Computed values

AlH(CH₃) adsorbed on the Al-terminated Al₃Ta(110) surface | rev-vdW-DF2 | net charge of the adsorbed species by Bader analysis -0.31 e | adsorption-induced work function shift Δφ for a surface area of 1.4 nm² per adsorbate 0.00 eV | top harmonic vibrational frequency of the adsorbed species 3011 cm^-1